DFT results

According to PBEsol+U, a neutral Ni vacancy (site 1 of 3) in Ba6Ni5O15 in R32 (26-atom cell) has a total magnetic moment per cell of 2 μ_B and a largest local spin magnetic moment μ_spin of 0.337 μ_B.
At the mBJ level, Au substituting for Nb in LiNbO2 in P63/mmc (1 in 8) shows a total magnetic moment per cell of 2 μ_B and a largest local spin magnetic moment μ_spin of 0.418 μ_B.
According to HSE12s, an iron atom occupying a tin lattice site (FeSn) (7-fold site) in Ru3Sn7 in No. 229 (on 1 of 28 sublattice sites) (remark: doubtful) has a total magnetic moment per cell of 4 μ_B.
According to PBEsol+SOC, a molybdenum atom occupying a magnesium lattice site (MoMg) in wurtz-stannite MgCu2SiS4 (on 1 of 4 sublattice sites) has a total magnetic moment per cell of 1.994 μ_B, a largest local spin magnetic moment μ_spin of 1.382 μ_B and a magnitude of the largest atomic orbital magnetic moment of 0.008 μ_B.
According to DFT (r2SCAN), N substituting for O in Ba2TiSnO6 in Fm-3m (1 in 24) has a total magnetic moment per cell of 0.999 μ_B and a largest local spin magnetic moment μ_spin of 0.547 μ_B.
At the rMS-RPBEl level, Te substituting for Ta in ferroelectric LiTaO3 in R3c (25% Te) shows a total magnetic moment per cell of 0.997 μ_B and a largest local spin magnetic moment μ_spin of 0.196 μ_B.
According to DFT (r2SCAN), Fe substituting for Si in alpha-cristobalite SiO2 in P41212 (25% Fe) has a total magnetic moment per cell of 4 μ_B and a largest local spin magnetic moment μ_spin of 3.103 μ_B.
At the HISS level, the neutral aluminum vacancy (VAl) (site 7 of 7) in Al7As2Sb5 in No. 8 (cell size N_atoms = 42) (remark: doubtful) shows a total magnetic moment per cell of 0.500 μ_B and a largest local spin magnetic moment μ_spin of 0.211 μ_B.